First-principles data

| formula | space group | functional | density ρ [g/cm³] | mean distance to the closest neighbouring atom [Å] | cell parameter a [Å] | Si-site bond length averaged over the 4 nearest neighbours [Å] |
|---|---|---|---|---|---|---|
| platinum silicide PtSi$_{2}$ | Fm$\bar{3}$m, No. 225 | r²SCAN | 8.701 | 2.497 | 5.767 | 2.497 |